Q: What does GFN1-xTB (tight binding) give for c-TiS$_{2}$ (remark: without LO-TO splitting)?
A: The maximum zone-center phonon frequency (no LO-TO splitting) is 334 1/cm.